DFT results

Formula	Case	Functional	Result
[Sn(C2H3O2)2(H2O)2] in aqueous solution	distorted seesaw, singlet, ligand bound by 2 carboxyl O; ligand, in any protonation state: acetate	B3LYP-D4/C-PCM with no outer waters	length of the O–H bond to the most positive H atom 0.971 Å; E_ZPE 389.0 kJ/mol; number of atoms directly bonded to the tin atom 4
aqueous [Mn(H2PO4)(OH)(H2O)4]⁺	octahedral, quintet, ligand bound by 1 phosphoryl O, protonated at phosphoryl O ×2; ligand, in any protonation state: phosphate	B3LYP-D4/C-PCM with no outer waters	length of the O–H bond to the most positive H atom 0.972 Å; E_ZPE 396.9 kJ/mol; number of atoms directly bonded to the manganese atom 6